Computed values

Q: What does PBE0-D3(BJ) give for gaseous [Ca(NMe2)2]2?
A: The shortest Ca-N bond in the coordination sphere of the central atom is 2.173 Å, the longest Ca–N coordination distance at the Ca center is 2.506 Å, the IAO atomic charge at the Ca center is 1.79 e, the q$_{Bader}$(Ca), central atom is 1.55 e and the M–M distance, where M is the central atom is 2.981 Å.